Q: What does r²SCAN give for Li2Pd3Au7 in Fmmm?
A: The energy of formation is -0.28 eV per atom.

Q: What does r²SCAN give for Ca2Cu6As5 in C2/m?
A: The energy of formation is -0.45 eV per atom.